compound & space group & system & functional & remark & result \\
\hline
niobium boride Nb3B4 & No. 71 & - & PW91 & - & DOS within ~0.2 eV of EF 0.305 states/eV per atom \\
Ni2Sn intermetallic & No. 194 & - & DFT-LDA & - & DOS within ~0.2 eV of EF 0.571 states/eV per atom; shear modulus (VRH average) 43.20 GPa; isotropic Young's modulus in the Voigt–Reuss–Hill (VRH) scheme 120.4 GPa; c11 275.2 GPa; c12 217.9 GPa; c13 95.35 GPa \\
zirconium molybdenum nitride ZrMoN2 & No. 166 & +4.5% uniaxial strain along [1-100], other dimensions held & DFT-LDA & - & DOS within ~0.2 eV of EF 0.625 states/eV per atom; Fermi-surface average of vF 3.904 10⁵ m/s \\
Al6SiGe & P-6m2 & +3% uniaxial strain along [1-100] & GGA-PBE & doubtful: the k-mesh, or the interpolation on it, may be too coarse & DOS within ~0.2 eV of EF 0.445 states/eV per atom \\
TiNbRu2 intermetallic & No. 123 & +2% biaxial strain in the (001) plane, other dimensions held & revTPSS & - & DOS within ~0.2 eV of EF 0.891 states/eV per atom; Fermi-surface average of vF 3.380 10⁵ m/s \\
BiBr2LaN2 & No. 25 & - & GGA-PBEsol & doubtful & DOS within ~0.2 eV of EF 0.457 states/eV per atom \\
CoPt2Ni intermetallic & No. 156 & - & LAK & - & DOS within ~0.2 eV of EF 0.840 states/eV per atom; Fermi-surface average of vF 4.031 10⁵ m/s; near-EF spin polarization -58.50 %; largest local magnetic moment (spin contribution) 2.114 Bohr magnetons \\
titanium palladium silicide TiPdSi2 & No. 11 & at 3 GPa & optB88-vdW & - & DOS within ~0.2 eV of EF 0.348 states/eV per atom \\
ordered Ta0.5Nb0.5Co3 & No. 123 & +2% uniaxial strain along [100], other dimensions held & GGA-PBE & - & DOS within ~0.2 eV of EF 0.961 states/eV per atom \\
PdNi3Ag2Sn2 intermetallic & No. 6 & +0.75% biaxial strain in the (010) plane & revTPSS & - & DOS within ~0.2 eV of EF 0.588 states/eV per atom \\
sodium zinc germanide NaZn2Ge2 & No. 139 & - & WC & - & DOS within ~0.2 eV of EF 0.195 states/eV per atom \\
TiTaRuAl & Pmmm & - & RPBE & doubtful: it relaxed to a cell whose proportions differ from the given one's by over 8% & DOS within ~0.2 eV of EF 0.866 states/eV per atom; Fermi-surface average of vF 3.526 10⁵ m/s \\
MgAg & R-3m & -4.5% biaxial strain in the (0001) plane & r2SCAN+D4 & - & DOS within ~0.2 eV of EF 0.293 states/eV per atom; strain energy Es 39.05 meV atom⁻¹; mean in-plane normal stress in the tension-positive convention -8.219 GPa \\
BCZr2 & No. 123 & on the lattice of Zr2CN & GGA-PBEsol & - & DOS within ~0.2 eV of EF 0.313 states/eV per atom; Fermi-surface average of vF 7.416 10⁵ m/s; shear modulus (VRH average) 153.6 GPa; isotropic Young's modulus in the Voigt–Reuss–Hill (VRH) scheme 390.2 GPa; c11 473.2 GPa; c12 251.4 GPa \\
Mn2Pd3Ag3 intermetallic & No. 107 & -1.5% uniaxial strain along [001] & GGA-PBE & - & DOS within ~0.2 eV of EF 0.337 states/eV per atom; near-EF spin polarization -7.88 %; largest local magnetic moment (spin contribution) 4.010 Bohr magnetons; strain energy Es 1.022 meV atom⁻¹; applied uniaxial stress (σ > 0 for tension) -1.195 GPa \\
ZrW2Mo intermetallic & No. 10 & +3% shear strain between [001] and [010] & SCAN & - & DOS within ~0.2 eV of EF 0.775 states/eV per atom; Fermi-surface average of vF 4.920 10⁵ m/s \\